Calculations on an In atom (bonded to 6 O; 2.70 Å from the defect) at interstitial H (charge -1; as a hydroxyl; nearest metals Zn at 2.4 Å, Zn at 2.4 Å, In at 2.6 Å, In at 2.7 Å and Zn at 2.7 Å) in In-Zn-O in the amorphous phase (In:Zn at. ratio 1:2) with HSE06 on r2SCAN geometries (remark: such values missed their lab check, which had only other elements; a learned potential made the glass; it may ionize in a larger cell; metals trap two of the electrons, and in HSE06 such forms are almost never as stable as charge +1; includes a lasting rearrangement of the glass) yield an indium-115 quadrupolar coupling C_Q of 217 MHz.
With HSE06 on r2SCAN geometries, we obtain for an In atom (neighbours O at 2.09, 2.09, 2.12, 2.18, 2.32 and 2.35 Å; nearest metal Ga at 3.03 Å; 2.92 Å from the defect) at interstitial H (charge +1; as a hydroxyl; nearest metals In at 2.8 Å, In at 2.9 Å, In at 2.9 Å, In at 3.0 Å and In at 3.0 Å) in a-InGaZnO (In:Ga:Zn = 10:1:1) (remark: such values missed their lab check, which had only other elements; a learned potential made the glass; includes a lasting rearrangement of the glass) an indium-115 quadrupolar coupling C_Q of -143 MHz and a quadrupolar asymmetry parameter ηQ of 0.74.